DFT results

1. ZrSeTe, two-dimensional (2D) nanosheet: r²SCAN near-Fermi-level density of states (DOS, window half-width ≈ 0.2 eV) 0.187 states/eV per atom
2. orthorhombic Cu<sub>2</sub>Au<sub>2</sub>TeSe [Amm2]: LDA near-Fermi-level density of states (DOS, window half-width ≈ 0.2 eV) 0.108 states/eV per atom
3. orthorhombic Mg<sub>2</sub>ScTa [Pmm2], +1.6% biaxial strain in the (001) plane: LDA near-Fermi-level density of states (DOS, window half-width ≈ 0.2 eV) 0.858 states/eV per atom, strain energy per atom 3.130 meV per atom, average in-plane normal stress (+ tensile, − compressive) 1.877 GPa
4. InTe [Fm-3m], at 1 GPa: PBE+D3 near-Fermi-level density of states (DOS, window half-width ≈ 0.2 eV) 0.471 states/eV per atom
5. hexagonal LiZn<sub>3</sub>B [P6/mmm]: PW91 (remark: doubtful) near-Fermi-level density of states (DOS, window half-width ≈ 0.2 eV) 0.244 states/eV per atom
6. monoclinic Ti<sub>2</sub>TaNbW<sub>4</sub> [P2/m], +1.5% uniaxial strain along [100]: GGA-PBEsol near-Fermi-level density of states (DOS, window half-width ≈ 0.2 eV) 1.126 states/eV per atom, strain energy per atom 2.025 meV per atom, uniaxial stress (+ tensile, − compressive) 2.920 GPa
7. hexagonal MnVC<sub>2</sub> [P-6m2], -1% uniaxial strain along [0001]: LDA near-Fermi-level density of states (DOS, window half-width ≈ 0.2 eV) 0.365 states/eV per atom, mean carrier speed at the Fermi energy 2.394 10⁵ m/s, strain energy per atom 2.063 meV per atom, uniaxial stress (+ tensile, − compressive) -7.196 GPa
8. tetragonal Ba<sub>2</sub>FeNbO<sub>6</sub> [P4/mmm], +3% biaxial strain in the (001) plane: GGA-PBE near-Fermi-level density of states (DOS, window half-width ≈ 0.2 eV) 0.248 states/eV per atom, spin polarization ratio near the Fermi energy -42.81 %, highest spin magnetic moment among all atomic sites 3.637 μ_B, strain energy per atom 18.57 meV per atom, average in-plane normal stress (+ tensile, − compressive) 7.041 GPa
9. WZrSb2Cl2 [P-6m2]: SCAN near-Fermi-level density of states (DOS, window half-width ≈ 0.2 eV) 0.461 states/eV per atom
10. hexagonal PtSSe [P-6m2]: LDA (VWN) near-Fermi-level density of states (DOS, window half-width ≈ 0.2 eV) 0.574 states/eV per atom
11. orthorhombic CoNiGe<sub>2</sub> [Pmn2<sub>1</sub>], -1% biaxial strain in the (001) plane: LDA near-Fermi-level density of states (DOS, window half-width ≈ 0.2 eV) 0.369 states/eV per atom, strain energy per atom 2.300 meV per atom, average in-plane normal stress (+ tensile, − compressive) -2.922 GPa
12. α-Ti [P63/mmc]: r²SCAN near-Fermi-level density of states (DOS, window half-width ≈ 0.2 eV) 0.899 states/eV per atom, mean carrier speed at the Fermi energy 3.170 10⁵ m/s
13. cubic LaLi<sub>2</sub>In [Fm-3m], at 2 GPa: RPBE+D3 near-Fermi-level density of states (DOS, window half-width ≈ 0.2 eV) 0.273 states/eV per atom, mean carrier speed at the Fermi energy 3.793 10⁵ m/s
14. tetragonal FeMn<sub>3</sub>PtNi<sub>3</sub> [P-4m2]: r²SCAN near-Fermi-level density of states (DOS, window half-width ≈ 0.2 eV) 0.542 states/eV per atom, spin polarization ratio near the Fermi energy -38.15 %, highest spin magnetic moment among all atomic sites 3.570 μ_B
15. Ru2PtNi [Cmmm], on the lattice of Fe2PtNi: GGA-PBE near-Fermi-level density of states (DOS, window half-width ≈ 0.2 eV) 1.385 states/eV per atom, mean carrier speed at the Fermi energy 3.785 10⁵ m/s, highest spin magnetic moment among all atomic sites 0.000 μ_B, direction-averaged Drude plasma frequency 7.770 eV, orientation-averaged ρλ product 4.061 10⁻¹⁶ Ω m²
16. AgCuIn4 [I422]: GGA-PBE (remark: doubtful: the k-mesh, or the interpolation on it, may be too coarse) near-Fermi-level density of states (DOS, window half-width ≈ 0.2 eV) 0.386 states/eV per atom
17. CoNi2Cu [C2/m]: r²SCAN near-Fermi-level density of states (DOS, window half-width ≈ 0.2 eV) 0.854 states/eV per atom, mean carrier speed at the Fermi energy 3.244 10⁵ m/s, spin polarization ratio near the Fermi energy -65.90 %, highest spin magnetic moment among all atomic sites 1.871 μ_B
18. CuInGaO4 [R3m]: rVV10 near-Fermi-level density of states (DOS, window half-width ≈ 0.2 eV) 0.291 states/eV per atom, spin polarization ratio near the Fermi energy -86.15 %, highest spin magnetic moment among all atomic sites 0.623 μ_B
19. rhombohedral HfSnS<sub>4</sub> [R-3m]: r²SCAN near-Fermi-level density of states (DOS, window half-width ≈ 0.2 eV) 0.548 states/eV per atom
20. monoclinic Fe<sub>2</sub>CoNiB<sub>4</sub> [Pm], -2% biaxial strain in the (001) plane: vdW-DF near-Fermi-level density of states (DOS, window half-width ≈ 0.2 eV) 0.493 states/eV per atom, spin polarization ratio near the Fermi energy -53.77 %, highest spin magnetic moment among all atomic sites 0.995 μ_B
21. NbTi3Si3Ge [Pm]: GGA-PBE near-Fermi-level density of states (DOS, window half-width ≈ 0.2 eV) 0.584 states/eV per atom
22. rhombohedral HgRuPBi [R3m]: GGA-PBE near-Fermi-level density of states (DOS, window half-width ≈ 0.2 eV) 0.605 states/eV per atom, mean carrier speed at the Fermi energy 4.791 10⁵ m/s
23. trigonal ZrTaSe<sub>4</sub> [P-3m1]: vdW-DF-cx near-Fermi-level density of states (DOS, window half-width ≈ 0.2 eV) 0.434 states/eV per atom
24. Ag: PBE+D3 (remark: doubtful) near-Fermi-level density of states (DOS, window half-width ≈ 0.2 eV) 0.265 states/eV per atom